A silver atom occupying a silicon lattice site (AgSi) in 3C-silicon carbide in F-43m (spin-polarized, total moment 2 μB at charge state +1 and 3 μB at charge state 0) was studied in hybrid DFT (HSE06) (remark: such values missed their lab check), where its emission bandwidth at 0 K for electron capture by a center of charge +1 equals 0.31 eV.